First-principles data

r2SCAN+rVV10//rev-vdW-DF2 predicts that the reaction CNC(CH2)NC* → CH2CNC* + CN* on Ru(0001) precovered with 7.9 CH per nm² (1.02 nm² cell) (remark: not checked against measurements; the layer rearranges into a lower form than its reference; the layer has a lower arrangement that the search missed) has an energy change of the surface reaction, each species adsorbed on its own of 0.15 eV.

r2SCAN+rVV10//rev-vdW-DF2 predicts that the reaction H2* → 2 H* on Mo(110) precovered with 2.7 CH2CHCH2 per nm² (1.12 nm² cell) (remark: not checked against measurements) has an energy change of the surface reaction, each species adsorbed on its own of -1.12 eV.